Computed values

Compound, Symmetry, Theory, Lightness (L*), a* (CIELAB colour), CIE 1976 b* coordinate, Chroma C*
SrPdIn2Si, "I4mm, No. 107", r2SCAN meta-GGA, 81, -3, 0.00, 3
SrPtRuO6, "P312, No. 149", r2SCAN meta-GGA, 45, 2, -9, 9
Ba3Au2In9, "Immm, No. 71", r2SCAN meta-GGA, 83, 0.00, 0.00, 0.00
Sc6Si2TeSe3, "C2/m, No. 12", r2SCAN meta-GGA, 67, 4, 2, 4
Au2Zn2Sn, "I4/mmm, No. 139", r2SCAN meta-GGA, 88, 0.00, 0.00, 0.00
V3S4, "P6_3/m, No. 176", r2SCAN meta-GGA, 62, -1, 0.00, 1
SrMg6Ga4, "P-6m2, No. 187", r2SCAN meta-GGA, 86, 0.00, -3, 3
NbSe3, "P2_1/m, No. 11", r2SCAN+rVV10, 69, 0.00, -4, 4
Hf6In2N, Fm-3m, r2SCAN meta-GGA, 75, 1, 1, 2
Mg4Ag5Sn, "P4/mmm, No. 123", r2SCAN meta-GGA, 91, -2, 0.00, 2
SrRuPdAs2, "I-4m2, No. 119", r2SCAN meta-GGA, 71, -3, 7, 8
Sr3Ag2In3, "Cmcm, No. 63", r2SCAN meta-GGA, 81, -1, 9, 9
LiBaTl4, "Cmcm, No. 63", r2SCAN meta-GGA, 88, 1, 2, 2
MgMnRu2C, "P4/mmm, No. 123", r2SCAN meta-GGA, 75, 2, -1, 2
Hf3Mo2Pt, "P-3m1, No. 164", r2SCAN meta-GGA, 81, 0.00, 6, 6
HfZrMnFe, "F-43m, No. 216", r2SCAN meta-GGA, 70, 0.00, -4, 4